First-principles data

r²SCAN run on Al1 N1 [P6₃mc], (0001) I1 intrinsic stacking fault, normal strain of −3% across the plane (negative = compressive), σ⊥ held at the resulting value and its work included, one per 51 Å in a periodic cell (remark: not checked against measurements) finished: calculated narrowing of the energy gap Eg = 0.174 eV, ΔE_VBM (E_VBM minus that of the perfect crystal) = 0.030 eV, CBM shift relative to the perfect crystal = -0.144 eV
TASK on r²SCAN geometries run on C1 Si1 [F-43m], (111) lamella of four hexagonal-stacked layers, two interfaces together, periodic repeat of 55 Å (remark: not checked against measurements; not converged with the faults' spacing) finished: calculated narrowing of the energy gap Eg = 0.168 eV, ΔE_VBM (E_VBM minus that of the perfect crystal) = 0.159 eV, CBM shift relative to the perfect crystal = -0.010 eV
TASK on r²SCAN geometries run on Ga1 P1 [F-43m], coherent twin interface on the (111) plane, rotation twin, 2% biaxial tensile strain in the plane, repeat distance 34 Å (remark: not checked against measurements; a shift away from the gap comes only from the repetition) finished: calculated narrowing of the energy gap Eg = 0.059 eV, ΔE_VBM (E_VBM minus that of the perfect crystal) = -0.006 eV, CBM shift relative to the perfect crystal = -0.064 eV
r²SCAN run on As1 In1 [P6₃mc], prismatic stacking fault (PSF) on the (11-20) plane, translation 1/2[1-101], fault repeat distance of 30 Å (remark: not checked against measurements; a shift away from the gap comes only from the repetition) finished: calculated narrowing of the energy gap Eg = 0.028 eV, ΔE_VBM (E_VBM minus that of the perfect crystal) = 0.042 eV, CBM shift relative to the perfect crystal = 0.014 eV
HSE06 on r²SCAN geometries run on O1 Zn1 [P6₃mc], IDB* configuration of the (10-10) inversion domain boundary, image separation of 31 Å (remark: not checked against measurements; a shift away from the gap comes only from the repetition) finished: calculated narrowing of the energy gap Eg = 0.006 eV, ΔE_VBM (E_VBM minus that of the perfect crystal) = 0.018 eV, CBM shift relative to the perfect crystal = 0.013 eV
r²SCAN run on BeSe [F-43m], inclusion of four hexagonally stacked layers on (111), both faces together, repeated every 57 Å (remark: not checked against measurements; a shift away from the gap comes only from the repetition) finished: calculated narrowing of the energy gap Eg = 0.000 eV, ΔE_VBM (E_VBM minus that of the perfect crystal) = 0.037 eV, CBM shift relative to the perfect crystal = 0.037 eV
TASK on r²SCAN geometries run on Cd1 Te1 [F-43m], intrinsic SF on (111), image separation of 53 Å (remark: not checked against measurements; a shift away from the gap comes only from the repetition) finished: calculated narrowing of the energy gap Eg = -0.005 eV, ΔE_VBM (E_VBM minus that of the perfect crystal) = 0.003 eV, CBM shift relative to the perfect crystal = 0.008 eV
HSE06 on r²SCAN geometries run on Be1 O1 [P6₃mc], (0001) I1 intrinsic stacking fault, normal strain of −3% across the plane (negative = compressive), σ⊥ held at the resulting value and its work included, one per 49 Å in a periodic cell (remark: not checked against measurements) finished: calculated narrowing of the energy gap Eg = 0.035 eV, ΔE_VBM (E_VBM minus that of the perfect crystal) = 0.011 eV, CBM shift relative to the perfect crystal = -0.025 eV, calculated Eg without the fault = 9.788 eV
HSE06 on r²SCAN geometries run on S1 Zn1 [F-43m], shifted antiphase boundary (APB) on the (110) plane, after in-plane rigid-body translation from the ideal structure, repeat period 31 Å (remark: not checked against measurements; a shift away from the gap comes only from the repetition) finished: calculated narrowing of the energy gap Eg = 0.084 eV, ΔE_VBM (E_VBM minus that of the perfect crystal) = 0.109 eV, CBM shift relative to the perfect crystal = 0.024 eV
r²SCAN run on Si [Fd-3m], 3-layer microtwin on (111), two interfaces together, periodic repeat of 57 Å (remark: not checked against measurements; a shift away from the gap comes only from the repetition) finished: calculated narrowing of the energy gap Eg = 0.014 eV, ΔE_VBM (E_VBM minus that of the perfect crystal) = 0.044 eV, CBM shift relative to the perfect crystal = 0.030 eV
HSE06 on r²SCAN geometries run on GaN [P63mc], I2 stacking fault on (0001), under 2% compressive biaxial strain in the plane, repeated every 47 Å (remark: not checked against measurements) finished: calculated narrowing of the energy gap Eg = 0.046 eV, ΔE_VBM (E_VBM minus that of the perfect crystal) = 0.020 eV, CBM shift relative to the perfect crystal = -0.026 eV, calculated Eg without the fault = 3.307 eV
HSE06 on r²SCAN geometries run on GaSb [F-43m], intrinsic stacking fault on (111), under 2% compressive biaxial strain in the plane, repeated every 50 Å (remark: not checked against measurements; a shift away from the gap comes only from the repetition) finished: calculated narrowing of the energy gap Eg = 0.002 eV, ΔE_VBM (E_VBM minus that of the perfect crystal) = 0.024 eV, CBM shift relative to the perfect crystal = 0.022 eV